| compound | symmetry | method | electronic permittivity by r2SCAN |
|---|---|---|---|
| CsCu3S2 | P-3m1 | r2SCAN | 4.79 |